Computed values

In6P5As [R3]
functional: PBE
ΔH_f: -0.23 eV atom⁻¹

Na2MgGeO4 [Pmm2]
functional: PBEsol
computed lowest direct band-gap energy E_dir: 0.341 eV

Mg2ZnO3 [P-3m1], +1.6% uniaxial strain along [0001]
functional: r2SCAN
a: 2.982 angstrom
lattice parameter c: 7.423 angstrom
ρ: 4.705 g cm⁻³
average nearest-neighbor distance: 2.111 angstrom
distance from oxygen to the closest atom in its first coordination shell: 2.102 angstrom
longest center-to-vertex distance in the O coordination polyhedron: 2.143 angstrom

Ga2CS [P3m1]
functional: PET-OMAD-S (machine-learned potential)
average volume per atom: 15.8 Å³ per atom

ReO3-type WO3, -1.5% uniaxial strain along [110]
functional: PBE
computed lowest direct band-gap energy E_dir: 1.627 eV
experiment: unstrained WO3 (P21/c): smallest direct gap = 3.5 eV (direct optical gap, photoelectrochemical)

VNbC2 [P-6m2], -1% biaxial strain in the (0001) plane
functional: PET-OMat-S (machine-learned potential)
average volume per atom: 10.1 Å³ per atom

HfSSe, isolated sheet, +0.5% biaxial strain in its plane
functional: HSE06@PBE
computed band gap E_g: 1.61 eV

ordered CdSe0.2Te0.8 [Imm2]
functional: r2SCAN
average volume per atom: 33.9 Å³ per atom

CoVN2 [R-3m]
functional: PBE
ρ: 6.733 g cm⁻³
average nearest-neighbor distance: 2.036 angstrom
a: 2.926 angstrom
lattice parameter c: 13.76 angstrom
mean bond length between the Co site and its 6 nearest neighbours: 2.031 angstrom

ordered Mg0.25Zn0.75O [Pm], -0.75% biaxial strain in the (010) plane
functional: rigid-ion Morse (force field)
average volume per atom: 11.7 Å³ per atom

Hf2Si4C5 [R-3m]
functional: PET-OMAD-S (machine-learned potential)
remark: doubtful: it includes the strain energy of another functional's geometry
ΔH_f: -0.24 eV atom⁻¹

TaWCo6 [P-6m2]
functional: MACE-MPA-0 (machine-learned potential)
bulk modulus B: 244 GPa

ordered GaTe0.5Se0.5 [P4/mmm]
functional: PET-MAD-S 1.6 (machine-learned potential)
ΔH_f: 0.09 eV atom⁻¹

GeSi2P4 [P21/m], +1.2% biaxial strain in the (100) plane
functional: PBEsol
longest center-to-vertex distance in the P coordination polyhedron: 2.367 angstrom
(100) out-of-plane strain: -1.235 %

AgLi7O4 [R-3m]
functional: PBEsol
hole effective mass m_h* harmonically averaged over directions: 1.988 m_e
second-order elastic constant C11: 84.56 GPa
second-order elastic constant C12: 50.07 GPa
second-order elastic constant C13: 35.04 GPa
second-order elastic constant C33: 86.07 GPa

C14 Laves phase TiFe2 [P63/mmc], -2% biaxial strain in the (11-20) plane
functional: PBEsol
a: 4.589 angstrom
lattice parameter c: 7.474 angstrom
ρ: 7.626 g cm⁻³
average nearest-neighbor distance: 2.386 angstrom
distance from titanium to the closest atom in its first coordination shell: 2.659 angstrom
longest center-to-vertex distance in the Ti coordination polyhedron: 2.863 angstrom
experiment: unstrained TiFe2 (MgZn2 type (C14), P63/mmc): a = 4.77, c = 7.79 Å